First-principles data

Q: What does PBEsol give for Cd3BaTe4 (Pm-3m) (remark: doubtful: it includes the strain energy of another functional's geometry)?
A: The E_f is -0.41 eV/atom.

Task: estimate the PBE+U result for Cr2SeO5 (C2/m).
Answer: average volume per atom 14.7 Å³/atom

Q: What does LDA give for AlIn6P4As3 (R3m) (+0.5% uniaxial strain parallel to [0001])?
A: The energy relative to the unstrained structure is 0.220 meV per atom and the longitudinal stress in uniaxial tension (+) or compression (−) is 0.545 GPa.

Q: What does PBEsol give for rutile VO2 (P4_2/mnm) (+1.2% uniaxial strain parallel to [001])?
A: The net magnetization is 0.33 μB/atom.

Q: What does PET-OMAD-S+D3(BJ) (machine-learned potential) give for pyrite-type RuS2 (6 GPa) (remark: without LO-TO splitting)?
A: The maximum zone-center phonon frequency (no LO-TO splitting) is 458 1/cm.

Task: estimate the PBEsol result for Ga4N3P (Amm2).
Answer: density 5.456 g cm⁻³, average distance from each atom to its closest neighbor 2.010 Å, a-axis lattice constant 3.344 Å, b-axis lattice constant 6.747 Å, unit cell dimension c 9.492 Å and mean first-shell distance ⟨R⟩ for the Ga site 2.041 Å

Q: What does PBE give for MoTiSi2 (Pmc2_1) (ε_biax = +1.5% in the (100) plane)?
A: The density of electronic states g(E) within roughly 0.2 eV on either side of the Fermi level is 0.812 states/eV per atom, the energy relative to the unstrained structure is 4.374 meV per atom and the average in-plane normal stress (+ tensile, − compressive) is 3.038 GPa.

Task: estimate the PBEsol result for ZnCdSe2 (P6_3mc) (ε_biax = -1.5% in the (0001) plane).
Answer: a-axis lattice constant 4.068 Å, unit cell dimension c 13.82 Å, density 5.629 g cm⁻³, average distance from each atom to its closest neighbor 2.482 Å, shortest Se–neighbor distance in the first coordination shell 2.434 Å and longest center-to-vertex distance in the Se coordination polyhedron 2.616 Å

Q: What does PBEsol give for a 2D sheet of FeMnP2Te6 (remark: doubtful)?
A: The net magnetization is 0.26 μB/atom.

Q: What does PBE give for HfZr (P-6m2)?
A: The a-axis lattice constant is 3.217 Å, the unit cell dimension c is 5.127 Å, the density is 9.748 g cm⁻³ and the average distance from each atom to its closest neighbor is 3.165 Å.

Task: estimate the PBEsol result for NiRu (P3m1).
Answer: density of electronic states g(E) within roughly 0.2 eV on either side of the Fermi level 1.302 states/eV per atom

Task: estimate the PET-MAD-S 1.6 (machine-learned potential) result for trirutile-type Ta2MgO6 (+2.4% uniaxial strain parallel to [001]).
Answer: energy relative to the unstrained structure 6.045 meV per atom and longitudinal stress in uniaxial tension (+) or compression (−) 7.136 GPa